cyclo[CH(SiH)CHCHCHCH]* ⟶ (Cp)* + SiH* on CoSi<sub>2</sub>(110) with mixed Co/Si termination by optB88-vdW//rev-vdW-DF2 (remark: not checked against measurements) => ΔE<sub>rxn</sub> (species adsorbed separately) -0.36 eV